Cs2F6InTl (No. 225) by r²SCAN -> bulk modulus K 38 GPa
AgF2Na (No. 166) by r2SCAN+rVV10 -> bulk modulus K 66 GPa